formula  space group  case  theory  EA [eV]
LaYS3  P21/m  (001) surface, 15.6 Å film  DFT (PBEsol)  4.7
(11-20)-oriented hexagonal SrAgP surface  No. 194  film thickness 8.7 Å  r2SCAN meta-GGA  3.0